Computed values

Bi3Ca3Pt2 in Cmcm, #63 by r2SCAN+rVV10 -> Fermi-level density of states g(EF) in the presence of SOC 0.28 per eV per atom
O7PuRb2Ta2 in I4/mmm, #139 by r2SCAN -> Fermi-level density of states g(EF) in the presence of SOC 0.35 per eV per atom
BaGe2NiPt in I-4m2, #119 by r2SCAN -> Fermi-level density of states g(EF) in the presence of SOC 0.58 per eV per atom
PdAu2O4 in P4/ncc by r2SCAN -> Fermi-level density of states g(EF) in the presence of SOC 0.10 per eV per atom
AlSbTi4 in C2/m, #12 by r2SCAN -> Fermi-level density of states g(EF) in the presence of SOC 0.68 per eV per atom
gallium sesquitelluride (Ga2Te3) in Cm, #8 by r2SCAN+rVV10 -> Fermi-level density of states g(EF) in the presence of SOC 0.25 per eV per atom
MnNaNiTe3 in P2_1/m, #11 by r2SCAN -> Fermi-level density of states g(EF) in the presence of SOC 0.43 per eV per atom
Al6CaIr in P4/mmm, #123 by r2SCAN -> Fermi-level density of states g(EF) in the presence of SOC 0.33 per eV per atom, cohesive energy including spin-orbit coupling 4.22 eV per atom